Simulation summary

V3Mo2Rh (space group P4/mmm), (110) surface, 8.6 Å film / HSE06 (remark: doubtful: it includes the strain energy of another functional's geometry) / specific surface energy 2.87 J m⁻²
As2 Ga1 Pd7 Te2 (space group I4/mmm), iodine dopant on a tellurium site (I_Te), 1 of 4 replaced / r2SCAN (remark: doubtful: two programs disagree under PBEsol) / c 29.15 angstrom
Br5 Ce2 (space group P2₁/m) / PBEsol / electronic DOS in a window of about ±0.4 eV centered on the Fermi energy 1.873 states/eV per atom / largest local spin magnetic moment μ_spin 1.223 μ_B
La8SiSb5Bi2 (space group I-42d), far pair / PBEsol / electronic DOS in a window of about ±0.4 eV centered on the Fermi energy 0.502 states/eV per atom / defect–defect interaction energy (negative if attractive) -0.001 eV
B2 Ge1 Ta5 (space group I4/mcm), aluminum dopant on a boron site (Al_B), doped with 12.5% aluminum / r2SCAN / lattice constant a 6.307 angstrom / c 11.66 angstrom / avg. dopant–NN distance 2.223 angstrom / relative change in volume per atom 2.326 %
CaCu3Si2Ge2O12 (space group C2/m) / GAM (remark: doubtful) / electron effective mass m* 4.95 m_e
Al2 Cr1 Cu1 (space group P4/mmm), neutral aluminum-on-chromium antisite (Al_Cr), vs. pure elements, 32 atoms/cell / MACE-MPA-0 (machine-learned potential) / energy of formation 0.76 eV
O2 Zr3 (space group R3̄c) / BLYP (remark: doubtful: it includes the strain energy of another functional's geometry) / enthalpy of formation -2.20 eV per atom